Calculations on ZrOsGe (No. 189) with r2SCAN yield a net spin moment of 0.0 μ_B/atom.
Calculations on TlLuO2Cl2 (No. 11) with r2SCAN+rVV10 yield a mass density of 6.44 g/cc, an E_hull (compound itself excluded from the hull) of 54 meV per atom and a cohesive energy of 4.66 eV per atom.
Calculations on Zn-doped GaAs (10^20.7 cm⁻³) grown at 1000 °C with an anion share of 0.48 with our DFT code (r2SCAN) (remark: in holes, at the solubility limit) yield a log₁₀ of the upper limit on doping in cm⁻³ of 20.74.
Calculations on KLiO (No. 64) with r2SCAN+rVV10 yield a volume per atom of 16 Å³ per atom.
With the study of a defect (r2SCAN, against HSE06's band edges), we obtain for interstitial H in KLi2Sb (No. 194) a ΔEf of the defect at midgap under optimal growth conditions for its formation of 0.80 eV.
With HSE06, we obtain for LiBe2AlO4 (No. 166) a calculated smallest valence-to-conduction band separation at the same k-point of 9.02 eV.
With Quantum ESPRESSO (PBE, unrelaxed), we obtain for NiAl (B2) (Al richness: 0.35) a proportion of {100} facets of 1.33 % and a mean work function of 4.88 eV.
With r2SCAN+rVV10, we obtain for Tl2Cu2SiS4 (No. 72) a net spin moment of 0.0 μ_B/atom.